When an O atom (bonded to 3 Ga; 3.08 Å from the defect) (the 3rd highest in coupling of 3 such) at an O vacancy (charge 0; the missing O was bonded to 3 Ga; nearest metals Ga at 1.3 Å, Ga at 1.8 Å, Ga at 1.9 Å, Ga at 3.2 Å and Ga at 3.4 Å) in amorphous Ga2O3 is calculated with LAK on r2SCAN geometries (remark: such values missed their lab check; a learned potential made the glass; includes a lasting rearrangement of the glass), the ¹⁷O quadrupolar coupling constant C_Q is 4.82 MHz. We ran HSE06 on V_O defect in the interface region of a-Al₂O₃ on a-In₃GaZn₂O₈ (2.2 Å into the amorphous Al2O3 from interface 1, total charge +1, reaction: H in the O vacancy → the vacancy + H on a nearby anion) (remark: one path at one site in one model; an end point may not be fully relaxed; more than one step, with one saddle converged; the products have a lower arrangement; not checked against measurements) and found that its reverse energy barrier is 2.51 eV.